Calculated properties

We ran r2SCAN+U on LiCuFe₂F₈ in No. 2 and found that its formation energy from the elements is -2.50 eV/atom.
When MgGeP2 in I-42d is calculated with r2SCAN+rVV10, the formation energy from the elements is -0.39 eV/atom.
When Nb₂NiOs₅ in No. 38 is calculated with r²SCAN, the formation energy from the elements is -0.12 eV/atom.
We ran r2SCAN+U on BaLaCoPdO₆ in No. 148 and found that its formation energy from the elements is -2.12 eV/atom.